At the TASK on r²SCAN geometries level, InGaZnO4 (R3m) with V on 11.1% of the In sites (1.4×10²¹ cm⁻³) (crystal with Ga and Zn in separate layers, periodic array of neutral dopants, at the undoped r2SCAN lattice, site symmetry m, no spin-orbit coupling) (remark: not checked against measurements; another form is close in energy, and other methods may prefer it; the relaxation didn't fully converge) shows a Ē_d,maj − E_V of the lowest V d level in the CB of 4.31 eV, a bottom of the lowest majority-spin V d level in the conduction band, above the valence band edge of 4.25 eV, an E_top − E_VBM of the lowest majority-spin V d resonance in the conduction band of 4.36 eV, an occupancy of the lowest majority-spin V d level in the conduction band of 0.0 % and a share on V of the lowest majority-spin V d level in the conduction band of 72 %. According to HSE06 on r²SCAN geometries, V-doped 4H-SiC (P6₃mc, 3.0×10²¹ cm⁻³, 6.25% of Si sites substituted) (periodic array of neutral dopants, site beside 4 C (quasi-cubic), at the undoped r2SCAN lattice, no spin-orbit coupling) (remark: not checked against measurements) has a Ē_d,maj − E_V of the lowest V d level in the CB of 3.29 eV, a bottom of the lowest majority-spin V d level in the conduction band, above the valence band edge of 3.03 eV, an E_top − E_VBM of the lowest majority-spin V d resonance in the conduction band of 3.35 eV, an occupancy of the lowest majority-spin V d level in the conduction band of 0.0 % and a share on V of the lowest majority-spin V d level in the conduction band of 61 %. At the r2SCAN level, heavily vanadium-doped ZnO (P63mc, 6.25% of the zinc replaced, 2.6×10²¹ dopant atoms/cm³) (regularly spaced neutral dopants, constrained to the pristine r2SCAN cell, no SO coupling) (remark: not checked against measurements) shows a Ē_d,maj − E_V of the lowest V d level in the CB of 1.37 eV, a bottom of the lowest majority-spin V d level in the conduction band, above the valence band edge of 1.31 eV, an E_top − E_VBM of the lowest majority-spin V d resonance in the conduction band of 1.47 eV, an occupancy of the lowest majority-spin V d level in the conduction band of 100 % and a share on V of the lowest majority-spin V d level in the conduction band of 81 %.